[DFT (LDA)] InAl2As3 [Imm2], +2% uniaxial strain along [001]: average volume per atom = 24.1 Å3/atom
[MACE-MPA-0 (machine-learned potential)] Sr₂Au₃Ag₄ intermetallic [Fmmm]: average volume per atom = 22.4 Å3/atom